{"formula": "SiH2I2 adsorbed on Cl-terminated Si(111), with one Cl on each top Si atom", "case": "coverage 0.87 per nm², intact", "xc": "r²SCAN+rVV10", "min. nonbonded d(I···Cl), I in adsorbate, Cl in surface [Å]": 3.94, "largest-magnitude change in I-Si bond length on adsorption (signed) [Å]": 0.003, "largest-magnitude change in Si-H bond length on adsorption (signed) [Å]": 0.001}